First-principles data

Q: What does r2SCAN give for Zr$_3$TiMn$_8$ [P3m1]?
A: The logarithmic volume derivative of the magnetic moment is 1.31 and the bulk modulus of elasticity is 83.6 GPa.

Q: What does r2SCAN give for NbNi$_2$Rh [Pmmn]?
A: The ω$_p$ is 2.76 eV, the rms band velocity at the Fermi level is 3.23 ×10⁵ m/s, the λ × ρ$_0$ is 24.3 ×10⁻¹⁶ Ω m², the plasma frequency along the direction where it is lowest is 2.57 eV, the maximum plasma frequency is 2.87 eV and the ρλ product along the best axis is 21.5 ×10⁻¹⁶ Ω m².

Task: estimate the r2SCAN result for Y6SbAs2P3 [C2/m].
Answer: ε′(633 nm) 7.8 and imaginary part of the dielectric function at 633 nm 10

Task: estimate the r2SCAN result for ZrAuZn [P63/mmc].
Answer: density of states at the Fermi energy 0.46 per eV per atom

Q: What does r2SCAN give for CsNa$_2$VO$_4$ [I$\bar{4}$2m]?
A: The E$_{hull}$ is 31 meV atom⁻¹, the cohesive energy is 4.69 eV/atom and the calculated density is 3.65 g/cm^3.

Q: What does r2SCAN give for MgPt$_6$Zn [P4/mmm]?
A: The volume-normalized absorption cross section of a small nanosphere in water (400–700 nm) is 14 μm²/μm³ and the volume-normalized absorption cross section of a small nanosphere in water (700–1350 nm) is 3.7 μm²/μm³.

Task: estimate the r2SCAN result for Y6Sc2Ag [P42/mnm].
Answer: ρλ along the worst axis 48.3 ×10⁻¹⁶ Ω m²

Task: estimate the r²SCAN+rVV10 result for TaF$_5$ [C2/m].
Answer: electron effective mass m* 4.60 m_0

Q: What does r2SCAN give for Ca$_8$Ir$_2$Au [Cm]?
A: The ω$_p$ is 2.00 eV, the rms band velocity at the Fermi level is 3.20 ×10⁵ m/s, the λ × ρ$_0$ is 41.5 ×10⁻¹⁶ Ω m², the plasma frequency along the direction where it is lowest is 1.77 eV, the maximum plasma frequency is 2.32 eV and the ρλ product along the best axis is 31.3 ×10⁻¹⁶ Ω m².

Q: What does r2SCAN give for ScCr$_6$P$_4$ [P$\bar{6}$m2]?
A: The Sc-3d N(E$_F$) per eV per Sc atom is 0.40, the Cr-3d N(E$_F$) per eV per Cr atom is 0.40 and the P-3p N(E$_F$) per eV per P atom is 0.086.

Task: estimate the r2SCAN result for Sr$_2$NiAuSn$_4$ [Amm2].
Answer: R(450 nm) 48 %, R(550 nm) 45 %, R(633 nm) 46 % and R(650 nm) 47 %

Task: estimate the r2SCAN result for Ti(AsO$_4$)F [C2/c].
Answer: electron effective mass m$_n$* (density of states) 3.8 m_0, effective conduction band density of states (300 K) 1.8e+20 cm⁻³, energy separation between the two lowest conduction bands 0.10 eV, hole effective mass m$_p$* 3.4 m_0, valence-band density-of-states effective mass 3.6 m_0 and effective DOS N$_v$ (T = 300 K) 1.7e+20 cm⁻³